Simulation summary

crystal & space group & case & theory & remark & ω_max(Γ) [cm⁻¹] \\
\hline
In3Ru & P42/mnm & +3.6% shear strain between [001] and [110] & r2SCAN & without LO-TO splitting & 247 \\